Calculated properties

We ran PET-OMat-S (machine-learned potential) on Ti3MnCo4 [Im-3m] and found that its transverse speed of sound in a polycrystal is 3.260 km/s and its elastic Debye temperature is 461.6 K.
We ran r2SCAN+rVV10 on the (11-20) surface of CoNiAl6 [R3m] (6.9 Å film) (remark: doubtful: it includes the strain energy of another functional's geometry) and found that its surface energy is 1.41 J/m².
When the (110) facet of V2WRh [P4/mmm] (d_slab = 4.3 Å) is calculated with r²SCAN, the surface energy is 2.59 J/m².
When a Sn-for-Ag substitution in gamma-CuTi-type TiAg (substitution level 1/16) is calculated with rMS-RPBEl, the density of states within about 0.4 eV of the Fermi level is 0.567 states/eV per atom.
We ran r²SCAN on a Cl-for-Se substitution (site 4 of 6) in a sheet of PdZrWSe6 (substitution level 1/18) and found that its density of states within about 0.4 eV of the Fermi level is 0.231 states/eV per atom.
When a neutral Cu interstitial defect in LiRaFeF6 [P312] (supercell size: 27 atoms) is calculated with mBEEF, the net spin moment of the cell is 14 μB and the largest spin moment on one atom is 4.101 μB.
When a Ti-for-Hf substitution (7-fold site) in Hf5AgSn3 [P6_3/mcm] (substitution level 1/20) is calculated with r²SCAN, the density of states within about 0.4 eV of the Fermi level is 0.649 states/eV per atom.
We ran HSE on a Sb-for-Ge substitution (site 3 of 6) in Sn2SiGe3 [P1] (substitution level 1/12) and found that its calculated gap between filled and empty levels is 0.000 eV.